First-principles data

1. TaMo3Se6Te2 in Cm, neutral Te-on-Mo antisite (site 1 of 3), 24-atom cell, from the pure elements: PET-MAD-S 1.6 (machine-learned potential) (remark: doubtful: it includes the strain energy of another functional's geometry) E<sub>f</sub> 4.57 eV
2. monoclinic ordered Mg<sub>0.25</sub>Zn<sub>0.75</sub>S<sub>0.5</sub>Te<sub>0.25</sub>Se<sub>0.25</sub> in No. 6: TASK hole eff. mass (directional harmonic avg.) 0.413 m_e